Task: estimate the r2SCAN, with faces that a learned potential relaxed and DFT didn't result for Fe<sub>2</sub>Co<sub>2</sub>Al<sub>7</sub> (space group I4/mmm, tetragonal).
Answer: 5 nm particle formation energy from slabs optimized with a machine learning potential rather than DFT -0.147 eV per atom

Q: What does HSE06 hybrid DFT give for InVO4 (space group I-4)?
A: The calculated energy band gap is 4.68 eV.

Task: estimate the r2SCAN meta-GGA result for the (12-32) surface plane of Zr<sub>2</sub>CoAl<sub>3</sub> (space group R-3m, rhombohedral).
Answer: E<sub>vac</sub> − E<sub>F</sub> 3.97 eV

Q: What does r2SCAN meta-GGA give for the (131) surface of Nb2RuIr3 (space group Cmmm)?
A: The surface energy is 2.66 J/m².

Task: estimate the the study of a defect (r2SCAN, against HSE06's band edges) result for Zr on Ge's site in Cu2ZnGeTeS3 (space group Cm).
Answer: E<sub>form</sub> (mid-gap Fermi level, growth conditions favoring the defect) 1.17 eV

Q: What does DD-r2SCANH with spin-orbit coupling give for BaCdO<sub>2</sub> (space group Pnma, orthorhombic)?
A: The DD-r2SCANH minimum direct gap minus fundamental gap is 0.11 eV.

Q: What does r2SCAN+rVV10 give for SrV4O10 (space group P-1) (remark: the magnetic order is undecided)?
A: The max. atomic moment is 0.54 Bohr magnetons, the spontaneous magnetization is 0.12 T and the energy by which FM order is favored over the best competing order is 0.0 meV per magnetic atom.

Task: estimate the DFT-LDA result for the (100) surface plane of ScRh<sub>4</sub>In<sub>3</sub> (space group I4/mmm, tetragonal).
Answer: surface energy 1.60 J/m²

Task: estimate the HSE06 with spin-orbit coupling where it matters, at 300 K result for BiMgO<sub>3</sub> (space group R3, rhombohedral).
Answer: density of states effective mass for electrons m<sub>de</sub> with the HSE06 hybrid functional 1.08 mₑ

Task: estimate the r2SCAN+rVV10 result for Th<sub>3</sub>RuTe<sub>2</sub> (space group P4/mmm, tetragonal) (remark: the magnetic order is undecided).
Answer: net magnetic moment μ 0.21 μ_B/atom

Q: What does r2SCAN meta-GGA give for Fe<sub>3</sub>Co (space group P4/mmm, tetragonal)?
A: The calculated density is 8.23 g/cm3, the energy relative to competing phases is 4 meV atom⁻¹, the atomisation energy per atom is 4.80 eV per atom and the DOS at E<sub>F</sub> is 0.31 per eV per atom.

Q: What does r2SCAN meta-GGA give for Hf6Al7 (space group R-3m)?
A: The formation enthalpy is -0.49 eV per atom.

Q: What does r2SCAN+rVV10 give for MgBe<sub>2</sub>Se<sub>3</sub> (space group Cmc2<sub>1</sub>, orthorhombic)?
A: The formation enthalpy is -1.08 eV per atom.

Q: What does r2SCAN+U give for Gd<sub>7</sub>InV<sub>8</sub>F<sub>48</sub> (space group Fm-3m, cubic)?
A: The volume per atom is 17.7 Å^3/atom.

Q: What does r2SCAN+rVV10 give for Ca<sub>6</sub>Hg<sub>5</sub>Tl (space group Immm, orthorhombic)?
A: The net magnetic moment μ is 0.00 μ_B/atom.

Task: estimate the r2SCAN meta-GGA result for La16GeSi23O72 (space group Cm).
Answer: formation enthalpy -3.31 eV per atom